We ran r²SCAN-D4//PBE0-D3(BJ) on the gas-phase reaction [SiCl2]2 → 2 SiCl2 (remark: not checked against measurements) and found that its dissociation enthalpy at 298 K is 103.2 kJ mol⁻¹.

We ran ωB97M-V//PBE0-D3(BJ) on the gas-phase reaction [BMe2(OiPr)]2 → 2 BMe2(OiPr) (remark: not checked against measurements; the dimer is a loose pair) and found that its dissociation enthalpy at 298 K is 19.2 kJ mol⁻¹, its free energy change ΔG for the reaction at 298 K, 1 bar is -35 kJ mol⁻¹, its free energy change ΔG for the reaction at 500 K, 1 bar is -75 kJ mol⁻¹ and its free energy change ΔG for the reaction at 700 K, 1 bar is -116 kJ mol⁻¹.

When the gas-phase reaction [SrF2]2 → 2 SrF2 is calculated with ωB97M-V//PBE0-D3(BJ) (remark: not checked against measurements), the dissociation enthalpy at 298 K is 276.7 kJ mol⁻¹, the free energy change ΔG for the reaction at 298 K, 1 bar is 223 kJ mol⁻¹, the free energy change ΔG for the reaction at 500 K, 1 bar is 187 kJ mol⁻¹ and the free energy change ΔG for the reaction at 700 K, 1 bar is 152 kJ mol⁻¹.

We ran PBE0-D3(BJ) on the gas-phase reaction [Mg(Me-amd)2]2 → 2 Mg(Me-amd)2 (Me-amd: N,N'-dimethylacetamidinato) (remark: not checked against measurements) and found that its dissociation enthalpy at 298 K is 131.3 kJ mol⁻¹ and its reaction entropy at 298 K and 1 bar is 212 J/(mol K).

We ran CCSD(T)//PBE0-D3(BJ) on the gas-phase reaction [Cu(OMe)]2 → 2 Cu(OMe) (remark: not checked against measurements; a large T1 diagnostic) and found that its dissociation enthalpy at 298 K is 223.9 kJ mol⁻¹.

When the gas-phase reaction [B(SH)3]2 → 2 B(SH)3 is calculated with CCSD(T)//PBE0-D3(BJ) (remark: not checked against measurements; the dimer is a loose pair), the dissociation enthalpy at 298 K is 12.4 kJ mol⁻¹.

When the gas-phase reaction [Mg(SiH3)2]2 → 2 Mg(SiH3)2 is calculated with PBE0-D3(BJ) (remark: not checked against measurements), the dissociation enthalpy at 298 K is 96.9 kJ mol⁻¹ and the reaction entropy at 298 K and 1 bar is 182 J/(mol K).

We ran ωB97M(2)//PBE0-D3(BJ) on the gas-phase reaction [SnI2]2 → 2 SnI2 and found that its dissociation enthalpy at 298 K is 107.5 kJ mol⁻¹.

When the gas-phase reaction [TiF4]2 → 2 TiF4 is calculated with r²SCAN-D4//PBE0-D3(BJ) (remark: not checked against measurements), the dissociation enthalpy at 298 K is 37.1 kJ mol⁻¹.

When the gas-phase reaction [GeCl2]2 → 2 GeCl2 is calculated with PBE0-D3(BJ) (remark: not checked against measurements), the dissociation enthalpy at 298 K is 78.4 kJ mol⁻¹ and the reaction entropy at 298 K and 1 bar is 163 J/(mol K).

We ran PBE0-D3(BJ) on the gas-phase reaction [Pb(OMe)2]2 → 2 Pb(OMe)2 (remark: not checked against measurements) and found that its dissociation enthalpy at 298 K is 166.4 kJ mol⁻¹ and its reaction entropy at 298 K and 1 bar is 196 J/(mol K).

When the gas-phase reaction [BH2I]2 → 2 BH2I is calculated with PBE0-D3(BJ) (remark: not checked against measurements), the dissociation enthalpy at 298 K is 127.1 kJ mol⁻¹ and the reaction entropy at 298 K and 1 bar is 171 J/(mol K).

When the gas-phase reaction [ZnCl(OH)]2 → 2 ZnCl(OH) is calculated with PBE0-D3(BJ) (remark: not checked against measurements), the dissociation enthalpy at 298 K is 165.3 kJ mol⁻¹ and the reaction entropy at 298 K and 1 bar is 166 J/(mol K).

We ran ωB97M-V//PBE0-D3(BJ) on the gas-phase reaction W2Br10 → 2 WBr5 (remark: not checked against measurements; spin-orbit coupling is treated only roughly; a ground state's spin is unsure) and found that its enthalpy of dissociation at 298 K is 57.6 kJ mol⁻¹.

When the gas-phase reaction [BH2(NH2)]2 → 2 BH2(NH2) is calculated with ωB97M(2)//PBE0-D3(BJ) (remark: not checked against measurements), the dissociation enthalpy at 298 K is 66.4 kJ mol⁻¹.

We ran ωB97M-V//PBE0-D3(BJ) on the gas-phase reaction [AlH3]2 → 2 AlH3 (remark: not checked against measurements) and found that its dissociation enthalpy at 298 K is 140.9 kJ mol⁻¹, its free energy change ΔG for the reaction at 298 K, 1 bar is 99 kJ mol⁻¹, its free energy change ΔG for the reaction at 500 K, 1 bar is 71 kJ mol⁻¹ and its free energy change ΔG for the reaction at 700 K, 1 bar is 44 kJ mol⁻¹.

When the gas-phase reaction [Ag(OtBu)]2 → 2 Ag(OtBu) is calculated with r²SCAN-D4//PBE0-D3(BJ) (remark: not checked against measurements), the dissociation enthalpy at 298 K is 178.3 kJ mol⁻¹.

When the gas-phase reaction [AlCl2(SH)]2 → 2 AlCl2(SH) is calculated with ωB97M-V//PBE0-D3(BJ) (remark: not checked against measurements), the dissociation enthalpy at 298 K is 167.1 kJ mol⁻¹, the free energy change ΔG for the reaction at 298 K, 1 bar is 106 kJ mol⁻¹, the free energy change ΔG for the reaction at 500 K, 1 bar is 62 kJ mol⁻¹ and the free energy change ΔG for the reaction at 700 K, 1 bar is 19 kJ mol⁻¹.

We ran ωB97M-V//PBE0-D3(BJ) on the gas-phase reaction [Be(NMe2)2]2 → 2 Be(NMe2)2 (remark: not checked against measurements) and found that its dissociation enthalpy at 298 K is 223.4 kJ mol⁻¹, its free energy change ΔG for the reaction at 298 K, 1 bar is 163 kJ mol⁻¹, its free energy change ΔG for the reaction at 500 K, 1 bar is 122 kJ mol⁻¹ and its free energy change ΔG for the reaction at 700 K, 1 bar is 82 kJ mol⁻¹.

When the gas-phase reaction [GaH2(NEtMe)]2 → 2 GaH2(NEtMe) is calculated with CCSD(T)//PBE0-D3(BJ) (remark: not checked against measurements), the dissociation enthalpy at 298 K is 197.4 kJ mol⁻¹.

We ran ωB97M(2)//PBE0-D3(BJ) on the gas-phase reaction [La(NEt2)3]2 → 2 La(NEt2)3 (remark: not checked against measurements) and found that its dissociation enthalpy at 298 K is 213.3 kJ mol⁻¹.

When the gas-phase reaction [Ba(OtBu)2]2 → 2 Ba(OtBu)2 is calculated with r²SCAN-D4//PBE0-D3(BJ) (remark: not checked against measurements), the dissociation enthalpy at 298 K is 212.5 kJ mol⁻¹.

We ran CCSD(T)//PBE0-D3(BJ) on the gas-phase reaction [SnI4]2 → 2 SnI4 (remark: the dimer is a loose pair) and found that its dissociation enthalpy at 298 K is 20.9 kJ mol⁻¹.

We ran ωB97M(2)//PBE0-D3(BJ) on the gas-phase reaction [Ge(NEtMe)2]2 → 2 Ge(NEtMe)2 (remark: not checked against measurements) and found that its dissociation enthalpy at 298 K is 76.9 kJ mol⁻¹.